Computed values

When Ba$_{3}$Hf$_{2}$MnO$_{9}$ [P-3m1] is calculated with HSE06, the net magnetic moment is 0.20 μB/atom.